Ta2CrSi6 [C222]
functional: PBE
DOS within ~0.2 eV of EF: 0.398 states/eV per atom

TiMoC2 [P4/mmm, tetragonal]
functional: LDA
DOS within ~0.2 eV of EF: 0.406 states/eV per atom
Fermi velocity averaged over the Fermi surface: 6.282 10⁵ m/s